When V2O2IBr3 [P1] is calculated with optB88-vdW, the total magnetic moment per atom is 0.25 μB per atom. When Cu$_{2}$MnZrS$_{4}$ [No. 42] is calculated with PBEsol+U, the total magnetic moment per atom is 0.00 μB per atom.